Ba₄La₃YTe₈ (R-3m) by DFT (r2SCAN) → density of states within about 0.4 eV of the Fermi energy 0.527 states/eV per atom
YCuP (P6₃/mmc) by DFT (r2SCAN) → density of states within about 0.4 eV of the Fermi energy 0.438 states/eV per atom
Ca2GaBi4 (I4/mmm), neutral Ca vacancy, 28-atom cell by DFT (r2SCAN) → density of states within about 0.4 eV of the Fermi energy 0.439 states/eV per atom
ErCoIn5 (P4/mmm), Mn substituting for Co, 1 in 4 by DFT (PBEsol) (remark: doubtful) → density of states within about 0.4 eV of the Fermi energy 1.116 states/eV per atom
TaNiCuZn (F-43m), Au_Zn defect, 1 of 8 replaced by rev-vdW-DF2 → density of states within about 0.4 eV of the Fermi energy 0.486 states/eV per atom
Ba₃Au₉Sn₂ (C2/m) by DFT (r2SCAN) → density of states within about 0.4 eV of the Fermi energy 0.321 states/eV per atom
Ti₃MoC₃N (R3m) by r2SCAN-L → density of states within about 0.4 eV of the Fermi energy 0.372 states/eV per atom
Ba₄BiP (P4/mmm), Bi_Ba⁰ defect, periodic cell with 24 atoms by WC → density of states within about 0.4 eV of the Fermi energy 0.754 states/eV per atom
MgScIrNi (F-43m), Fe_Ir defect, 1 of 8 replaced by r2SCAN+rVV10 → density of states within about 0.4 eV of the Fermi energy 0.434 states/eV per atom
T′-La₂CuO₄ (I4/mmm), Te_Cu defect, 1 of 5 replaced by r2SCAN+D3(BJ)-ATM (remark: doubtful: the average over energy may be far from the value at the Fermi level itself, and can even change the other way) → density of states within about 0.4 eV of the Fermi energy 0.149 states/eV per atom
Ba₂Pt₆BGe (R-3m) by MS-B86bl → density of states within about 0.4 eV of the Fermi energy 0.300 states/eV per atom
La₄InGe (P2₁/m), Laᵢ⁰ defect, periodic cell with 24 atoms by HISS → density of states within about 0.4 eV of the Fermi energy 0.750 states/eV per atom
Hf₂Si (I4/mcm), Cd_Si defect, dopant: Cd, 25% by rev-vdW-DF2 → density of states within about 0.4 eV of the Fermi energy 0.667 states/eV per atom
ordered Hf₁.₅Zr₀.₅N (P-3m1), W_Zr defect, 1 of 6 replaced by BEEF-vdW → density of states within about 0.4 eV of the Fermi energy 0.633 states/eV per atom
B8 AlAs, Cu_Al defect, dopant: Cu, 5.56% by PBEsol+D3 → density of states within about 0.4 eV of the Fermi energy 0.278 states/eV per atom
Sr₂AuCu₃As₄ (P-4m2) by r2SCAN+SOC → density of states within about 0.4 eV of the Fermi energy 0.335 states/eV per atom
Zr6FeAs2 (P31m), Ga substituting for As, 1 in 6 by DFT (PBEsol) → density of states within about 0.4 eV of the Fermi energy 0.947 states/eV per atom
CsCl-type RhIn, Ge_In defect, 1 of 16 replaced by vdW-DF-cx → density of states within about 0.4 eV of the Fermi energy 0.555 states/eV per atom
LaB₂C (R-3m), Y_La defect (3-fold site), 1 of 6 replaced by hybrid DFT (HSE06) → density of states within about 0.4 eV of the Fermi energy 0.214 states/eV per atom
TaIr (Pmma), W_Ir defect (site 1 of 2), 1 of 12 replaced by BLYP → density of states within about 0.4 eV of the Fermi energy 0.788 states/eV per atom
Mg₂LaPd (Cmcm) by hybrid DFT (HSE06) → density of states within about 0.4 eV of the Fermi energy 0.461 states/eV per atom, Voigt–Reuss–Hill shear modulus 25.09 GPa, VRH-averaged elastic modulus E 65.38 GPa, Poisson's ratio (Voigt–Reuss–Hill average) 0.303, longitudinal wave velocity of the polycrystalline aggregate 4.162 km s⁻¹, transverse sound velocity vt of the polycrystalline aggregate 2.213 km s⁻¹
ZnGeAs₂ (P-4m2), Ga_Ge defect, 1 of 8 replaced by HSE12 (remark: doubtful) → density of states within about 0.4 eV of the Fermi energy 0.178 states/eV per atom
Hf2Cr3Ir (P63/mmc), Ti substituting for Hf, 8.33% Ti by DFT (r2SCAN) → density of states within about 0.4 eV of the Fermi energy 0.885 states/eV per atom
La₂RhPt₃Si₄ (P-4m2), Ni_Si defect (site 3 of 3), dopant: Ni, 12.5% by hybrid DFT (HSE06) (remark: doubtful: the average over energy may be far from the value at the Fermi level itself, and can even change the other way) → density of states within about 0.4 eV of the Fermi energy 0.400 states/eV per atom
Ba₃Cu₄P₄ (P-3m1), As_P defect (3-fold site), 1 of 12 replaced by hybrid DFT (HSE06) → density of states within about 0.4 eV of the Fermi energy 0.331 states/eV per atom
BaAg₃In₄ (P4/mmm) by DFT (r2SCAN) → density of states within about 0.4 eV of the Fermi energy 0.423 states/eV per atom
ScZrPd₄Ga₂ (P-6m2), Ag_Pd defect (next to 3 Ga, 4 Pd, 3 Sc and 1 Zr), 1 of 16 replaced by DFT (PBEsol) → density of states within about 0.4 eV of the Fermi energy 0.556 states/eV per atom
Zr₂TiMo₃N₆ (P312), V_N⁰ defect, periodic cell with 36 atoms by DFT (r2SCAN) (remark: doubtful: the cells may differ in a second way, such as a distortion that only some of them made, so their differences needn't come from the stated change) → density of states within about 0.4 eV of the Fermi energy 0.332 states/eV per atom
Cr₂GaC MAX phase, As_Ga defect, 1 of 8 replaced by DFT (PBEsol) → density of states within about 0.4 eV of the Fermi energy 0.910 states/eV per atom, total magnetic moment per cell 0.031 Bohr magnetons, largest single-site spin moment (m_max) 0.432 Bohr magnetons
Pd₃NiSe₄ (P4₂/m), Bi_Pd defect (site 1 of 2), 1 of 12 replaced by DFT (PBEsol) → density of states within about 0.4 eV of the Fermi energy 0.302 states/eV per atom
Au2CuIn (I-4m2) by DFT (PBEsol) → density of states within about 0.4 eV of the Fermi energy 0.290 states/eV per atom
Pd₂InO₄ (I4₁/a), V_In⁰ defect, periodic cell with 28 atoms by hybrid DFT (HSE06) → density of states within about 0.4 eV of the Fermi energy 0.408 states/eV per atom